Simulation summary

RPBE//r2SCAN+rVV10 run on H-covered Si(001)-2×1, reaction SiHCl(g) + H* → SiH2Cl* (insertion in a surface bond) at a surface Si atom, 2.36 nm² cell (remark: not checked against measurements) finished: ΔE_ads before reaction (negative if bound) = -0.11 eV, reaction energy ΔE, separated reactants → product = -1.86 eV
rev-vdW-DF2//r2SCAN+rVV10 run on Ge(111), with one H on each top Ge atom, reaction Ge-H* + HfCl4 → Ge-HfCl3* + HCl (ligand exchange on a hydrogen-ended surface), 1.25 nm² cell (remark: not checked against measurements) finished: ΔE_ads before reaction (negative if bound) = -0.37 eV, reaction energy ΔE, separated reactants → separated products = 1.14 eV, reaction energy ΔE, separated reactants → adsorbed products (before desorption) = 0.95 eV, product desorption energy = 0.19 eV
rev-vdW-DF2//r2SCAN+rVV10 run on a-HfO2 surface, no adsorbates, etch step CH3F(g) → CH3 (on 1 O) + F (on 1 Hf) (CH3F breaking its C-F bond), 1.19 nm² cell (remark: not checked against measurements; one patch of a glass that a learned potential made) finished: adsorption energy of the reactant in the initial state, negative when bound = -0.89 eV, ΔE_rxn (separated reactants → product) = -1.73 eV
r2SCAN+rVV10 run on SiO2(101) (α-cristobalite, 4.9 F/nm²), etch step (*O)3SiF + CH3F(g) → (*O)2SiF2 + *OCH3 (CH3F breaking the Si-O back bond), 1.63 nm² cell (remark: not checked against measurements) finished: energy of adsorption before reaction (negative = favourable) = -0.32 eV, ΔE (separated reactants → product) = 0.10 eV
r2SCAN+rVV10 run on clean Ge/Si(001)-(2×1) surface with three Ge layers on top, reaction Si2H6(g) → Si2H5* + H* (dissociative adsorption) at the two atoms of one dimer (bare Ge and bare Ge), 2.36 nm² cell (remark: not checked against measurements) finished: ΔE_ads before reaction (negative if bound) = -0.55 eV, reaction energy ΔE, separated reactants → product = -1.76 eV
HSE06-D3(BJ)//r2SCAN+rVV10 run on unpassivated β-Si3N4 (0001) surface, etch step CH3F(g) → CH3 (on 1 N) + F (on 1 Si) (CH3F breaking its C-F bond), 1.50 nm² cell (remark: not checked against measurements; the surface is metastable, as it has a lower form) finished: energy of adsorption before reaction (negative = favourable) = -1.11 eV, ΔE (separated reactants → product) = -4.44 eV
ωB97M-V//r2SCAN+rVV10 with a CCSD(T) cluster correction run on stepped 4H-SiC(0001) surface with bilayer steps, H-terminated except at the reaction site, reaction SiH2(g) + CH3* → CH2(SiH3)* (insertion in a surface bond) at a surface C atom at a step's edge, a neighbouring C bears H, 2.62 nm² cell (remark: not checked against measurements; a structure isn't fully relaxed) finished: ΔE_ads before reaction (negative if bound) = -0.59 eV, reaction energy ΔE, separated reactants → product = -2.25 eV